the gas-phase dissociative ionization e⁻ + RhH(CO)2 → Rh(CO)2 + H⁺ + 2 e⁻ was studied in CCSD(T)//ωB97X-D3(BJ) (remark: not checked against measurements), where its thermochemical threshold energy at 0 K equals 16.59 eV. Within PBE0-D3(BJ)//ωB97X-D3(BJ), the Cr⁻ + H channel of DEA to gaseous CrH (remark: not checked against measurements) is found to have a thermochemical threshold energy at 0 K of 1.75 eV.